Computed values

Crystal & System & Method & Remark & Energy released on binding a free H atom, with the defect in charge state +1 both before and after [eV] & H removal energy referenced to the free atom at E$_{F}$ = (E$_{c}$ + E$_{v}$)/2 of 4H-SiC (positive if bound) [eV] \\
\hline
H-decorated V_Si near the SiO$_{2}$/polar-face 4H-SiC interface & 0.7 Å into the 4H-SiC from its (0001) silicon-face interface with SiO$_{2}$ (interface 1) & r2SCAN meta-GGA & one site in one model; the defect moves or rebonds away from this site; includes a wider rearrangement of the stack; a broken-symmetry spin state; not checked against measurements & 1.88 & 3.19 \\